{"formula": "amorphous TiO2", "case": "reaction Ti-O + HF → Ti-F + H-O of one molecule with one Ti-O bond, at one 1.78 Å bond picked for a low transition state, with the attacked Ti bonded to 5 O, and the leaving O to 2 Ti at an angle of 131° to the bond", "xc": "r2SCAN+rVV10", "remark": "this method missed its lab check on reaction energies; a learned potential made the glass; other bonds change too; the search is unsure in glasses with a metal; the attacked bond doesn't fully break; the energy may include a settling of the glass", "reaction energy ΔE referenced to the isolated molecule and the bare glass, negative if favorable [eV]": -0.84}
{"formula": "clean W(110)", "case": "reaction Hf(NO3)4 → HfN4O12* (with its ring open) at a full inhibitor layer of acetylacetone (enol) (bound by Hacac → C5H7O2* + ½ H2; 2.7 per nm²), 1.48 nm² surface unit cell", "xc": "optB88-vdW//r2SCAN+rVV10", "remark": "not checked against measurements; other bonds change too", "energy of the adsorbed products relative to the separated reactants [eV]": -6.50}
{"formula": "reaction of adsorbed MoNI with adsorbed H to produce adsorbed MoN and HI on the Mo/N-terminated (001) surface of β-Mo₂N", "xc": "optB88-vdW//rev-vdW-DF2", "remark": "the same calculation in rev-vdW-DF2 missed its lab check; only an estimate, as no saddle converged", "activation energy relative to the separately adsorbed reactants [eV]": 2.52}
{"formula": "initially clean monoclinic HfO₂(1̄11) with 6.9 O atoms per nm² replaced by S", "case": "reaction O(surface) + H2S(g) → S(surface) + H2O(g), surface unit cell of 1.31 nm²", "xc": "HSE06//r2SCAN+rVV10", "remark": "not checked against measurements; a rebuilt layer, which a real surface needn't reach", "average reaction energy from zero to this coverage [eV]": 0.22, "average ΔE of reaction over the coverage range from 5.3 per nm² to the present coverage [eV]": 0.64}
{"formula": "H-precovered 4H-SiC(0001̄) surface with bilayer steps, bare only where the reaction needs open sites", "case": "reaction CH3* + H* → CH4(g) (recombinative desorption) at two neighbouring atoms of a step's edge (Si-CH3 and Si-H), surface cell area 2.62 nm²", "xc": "r2SCAN+rVV10", "remark": "this method missed its lab check on barriers; a spin crossing wasn't calculated; a state with two lone dangling bonds may have a lower, spin-polarized form", "activation energy E_a [eV]": 3.53}
{"formula": "isolated neutral S–Nb atom pair", "case": "interaction energy as a fraction of the bare internuclear repulsion, lowest state identified", "xc": "scalar-relativistic r2SCAN", "remark": "not checked against measurements", "φ(r = 0.2 Å)": 0.250, "φ(r = 0.25 Å)": 0.191, "φ(r = 0.3 Å)": 0.150, "φ(r = 0.35 Å)": 0.122, "φ(r = 0.4 Å)": 0.100, "φ(r = 0.45 Å)": 0.0803}
{"formula": "H-covered Si(001)-2×1, strained by −1.5% in its plane", "case": "reaction BH3(g) + H* → BH2* + H2(g) (exchange with a surface group; the two bonds swap partners) at a surface Si atom, surface cell area 2.29 nm²", "xc": "rev-vdW-DF2//r2SCAN+rVV10", "remark": "not checked against measurements", "adsorption energy of the reactant before it reacts (negative values mean binding) [eV]": -0.81, "reaction energy from separated reactants to separated products [eV]": -0.10, "ΔE_rxn from the separated reactants to the adsorbed products, prior to desorption [eV]": -0.13, "energy required to desorb the gaseous product [eV]": 0.03}
{"formula": "MoO₂Cl₂* → MoO₂Cl* + Cl* on Mo(110) precovered with 10.7 O/nm²", "case": "1.12 nm² surface supercell", "xc": "optB88-vdW//rev-vdW-DF2", "remark": "the same calculation in rev-vdW-DF2 missed its lab check on clean surfaces' barriers; the layer has a lower arrangement that the search missed; the barrier may be far too high, as the path may not begin at the reactant's lowest pose; the layer rearranges into a higher form than its reference, and a lower one may exist; no saddle was found on the path", "highest energy on the proposed pathway, relative to the vapor-phase reactant [eV]": -1.84, "gas-referenced peak energy of the proposed pathway relative to that on the bare surface [eV]": 2.63}
{"formula": "amorphous phase of In-Ga-Zn-O with 5:1:6 cation stoichiometry", "case": "O atom (bonded to 1 Ga and 3 Zn; 2.75 Å from the defect) at an O vacancy holding one H (charge +1; as H on metal; the missing O was bonded to 1 In, 1 Ga and 1 Zn; nearest metals Ga at 1.8 Å, In at 2.0 Å, Zn at 2.8 Å, In at 3.4 Å and Zn at 3.7 Å)", "xc": "HSE06 on r2SCAN geometries", "remark": "such values missed their lab check; a learned potential made the glass", "nuclear quadrupole coupling constant C_Q of ¹⁷O [MHz]": 4.30}
{"formula": "amorphous SiO₂ with 4.1 OH groups/nm²", "case": "N atom (in C12H31MoN4; bonded to C and Mo; accepting an H bond from O; one of 2 alike) of reacted Mo(NtBu)2(NMe2)2 (turned into C12H31MoN4 (with H from the slab, on O)), surface concentration Γ = 0.34 nm⁻²", "xc": "r2SCAN+rVV10", "remark": "one small patch, and a learned potential made the glass; the surface is metastable, as it has a lower form; other products may be lower", "bond length d(N-C) [angstrom]": 1.46, "bond length d(N-Mo) [angstrom]": 1.78, "hydrogen-bond distance to the H of the donor O–H group [angstrom]": 1.88, "perpendicular height above the outermost heavy atom of the adsorbate-free substrate [angstrom]": 1.7}
{"formula": "wurtzite GaN", "sg": "P63mc", "case": "Pt on Ga's site, neutral, 3 unpaired electrons, 1e20 defects/cm³, 300 K, relaxation-time approximation", "xc": "r2SCAN + T-matrix and Boltzmann transport", "remark": "this method missed its lab check; leaves out scattering by the defect's spin or reorientation", "vibrational frequency below which modes carry 50% of the phonon heat flux [THz]": 3.7, "phonon mean free path Λ corresponding to a normalized cumulative thermal conductivity of 50% [nm]": 140}
{"formula": "amorphous In-Ga-Zn oxide (In:Ga:Zn = 4:2:3)", "case": "Zn atom (neighbours O at 1.95, 1.96, 1.97 and 2.07 Å; nearest metal Zn at 2.93 Å; 2.36 Å from the defect) at an O vacancy (charge +2; the missing O was bonded to 2 In and 2 Zn; nearest metals In at 2.2 Å, Zn at 2.3 Å, Zn at 2.4 Å, In at 2.5 Å and In at 3.4 Å)", "xc": "LAK on r2SCAN geometries", "remark": "such values missed their lab check; a learned potential made the glass", "C_Q (e²qQ/h) of ⁶⁷Zn [MHz]": 37.9, "EFG tensor asymmetry": 0.10}